Simulation summary

Crystal; Space group; Method; Formation energy from the elements [eV atom⁻¹]
CuGeAs2; I-42d; SevenNet-0 (machine-learned potential); 0.01